First-principles data

Formula; Symmetry; Functional; Volume per atom [Å^3/atom]
ScSbO4; P-4m2; DFT-PBE; 11.4